Simulation summary

crystal	space group	case	method	density of states within about 0.2 eV of the Fermi energy [states/eV per atom]
Ta2NbMo2S10	Cm	sheet, number of layers: 1	BEEF-vdW	0.433
Nb3V3Pt2	R32	-	vdW-DF	1.494
Sc3NiAu2	P-3m1	(10-10) surface, d_slab = 12.1 Å	PBEsol	0.753
C14 MgIr2	-	(10-10) surface, d_slab = 13.4 Å	r2SCAN+SOC	0.775